We ran r²SCAN on AgIrO3 [F-43m] and found that its compression modulus is 163 GPa.

When Ni₃Bi₃O₁₁ [Pn3̄] is calculated with r²SCAN, the compression modulus is 176 GPa.

We ran r²SCAN+rVV10 on Y₂Ca₂O₅ [P6₃mc] and found that its compression modulus is 120 GPa.

We ran r²SCAN on SnCd₃SF₆ [P1] and found that its compression modulus is 35 GPa.

When ordered Ba₀.₅Sr₀.₅Sc₄Os₃Sb [P4mm] is calculated with r²SCAN, the compression modulus is 74 GPa.

We ran r²SCAN on Ti4Au5C3 [P63/mmc] and found that its compression modulus is 174 GPa.

When WLaCaLiO₆ [P2₁] is calculated with r²SCAN, the compression modulus is 101 GPa.

When NiLu₂Sb₂ [I4̄2d] is calculated with r²SCAN+rVV10, the compression modulus is 88 GPa.

We ran r²SCAN on OsMoB₄ [Pmm2] and found that its compression modulus is 314 GPa.

When Ra2Ba2O(O2)3 [Pmma] is calculated with r²SCAN+rVV10, the compression modulus is 71 GPa.

When RbSiTe2 [Fmm2] is calculated with r²SCAN, the compression modulus is 10 GPa.

When NbScC₂ [R3̄m] is calculated with r²SCAN+rVV10, the compression modulus is 238 GPa.